DFT results

[r2SCAN+rVV10] capacitor at V = 0 (film: wurtzite Ga₀.₆₇Sc₀.₃₃N (0001), both electrodes: HfN (111) with Hf termination), 8 cation planes thick, ordered alloy with zigzag chains of the rarer cation, rock-salt HfN strained to fit the film, single domain, at the interface that the polarization points away from (remark: not checked against measurements; an interface reacted): height of the first electrode layer above the film's outermost cations = 2.77 angstrom, interface-plane rumpling on the electrode side = 0.10 angstrom, net charge of the nearer electrode half by Bader partitioning, normalised to interface area = 13.56 e/nm², mean N Bader charge (outermost N sites of the film) = -1.75 e, max. height of film N above the film's terminating cation layer = 1.82 angstrom
[r2SCAN+rVV10] a shorted capacitor of polar (Pca21) Hf0.5Zr0.5O2 (111) between Rh(111) electrodes, 6 cation planes thick, ordered alloy, fcc Rh strained to fit the film, abrupt single-domain model, polarization counted from cubic fluorite, with 1/2 H added for each outermost cation at its top interface, polarized toward the top interface, at the interface that the polarization points toward (remark: not checked against measurements): height of the first electrode layer above the film's outermost cations = 2.77 angstrom, interface-plane rumpling on the electrode side = 0.17 angstrom, net charge of the nearer electrode half by Bader partitioning, normalised to interface area = -0.56 e/nm², mean H Bader charge (outermost H sites of the film) = -0.16 e, mean O Bader charge (outermost O sites of the film) = -1.25 e, max. height of film H above the film's terminating cation layer = 1.91 angstrom
[r2SCAN+rVV10] shorted FeCAP made of (001)-oriented Pca21 Hf₀.₅Zr₀.₅O₂ and (111)-oriented, titanium-terminated TiN electrodes, 8 cation planes thick, ordered alloy, rock-salt TiN strained to fit the film, abrupt single-domain model, polarization counted from cubic fluorite, with La in place of all the outermost cations and 1/2 O removed for each outermost cation at its top interface, polarized toward the top interface, at the interface that the polarization points away from (remark: not checked against measurements): height of the first electrode layer above the film's outermost cations = 2.78 angstrom, interface-plane rumpling on the electrode side = 0.16 angstrom, net charge of the nearer electrode half by Bader partitioning, normalised to interface area = 6.13 e/nm², mean O Bader charge (outermost O sites of the film) = -1.40 e, max. height of film O above the film's terminating cation layer = 1.67 angstrom
[r2SCAN+rVV10] capacitor stack at 0 V (film: wurtzite AlN (0001), both electrodes: Ru (0001)), 8 cation planes thick, hcp Ru strained to fit the film, abrupt single-domain model, with 1/3 H added for each outermost cation at its top interface, polarized toward the top interface, at the interface that the polarization points away from (remark: not checked against measurements): height of the first electrode layer above the film's outermost cations = 2.64 angstrom, interface-plane rumpling on the electrode side = 0.06 angstrom, net charge of the nearer electrode half by Bader partitioning, normalised to interface area = 2.90 e/nm², mean N Bader charge (outermost N sites of the film) = -2.08 e, max. height of film N above the film's terminating cation layer = 0.63 angstrom
[r2SCAN+rVV10] shorted FeCAP made of (001)-oriented Pca21 Hf₀.₅Zr₀.₅O₂ and (100)-oriented, oxygen-terminated RuO₂ electrodes, 8 cation planes thick, ordered alloy, rutile RuO2 strained to fit the film, abrupt single-domain model, polarization counted from cubic fluorite, with 1/2 O removed and 1/2 N added for each outermost cation at its top interface, polarized toward the top interface, at the interface that the polarization points toward (remark: not checked against measurements; an electrode reconstructed; the film became distorted at an interface; the film reconstructed here): height of the first electrode layer above the film's outermost cations = 1.39 angstrom, interface-plane rumpling on the electrode side = 0.94 angstrom, net charge of the nearer electrode half by Bader partitioning, normalised to interface area = -3.33 e/nm², mean N Bader charge (outermost N sites of the film) = -0.68 e, mean O Bader charge (outermost O sites of the film) = -1.18 e, max. height of film N above the film's terminating cation layer = 1.63 angstrom
[r2SCAN+rVV10] a shorted capacitor of wurtzite Al0.86B0.14N (0001) between Rh(111) electrodes, 8 cation planes thick, ordered alloy with zigzag chains of the rarer cation, fcc Rh strained to fit the film, abrupt single-domain model, at the interface that the polarization points toward (remark: not checked against measurements): height of the first electrode layer above the film's outermost cations = 2.36 angstrom, interface-plane rumpling on the electrode side = 0.24 angstrom, net charge of the nearer electrode half by Bader partitioning, normalised to interface area = -6.10 e/nm², mean N Bader charge (outermost N sites of the film) = -2.32 e, max. height of film N above the film's terminating cation layer = -0.08 angstrom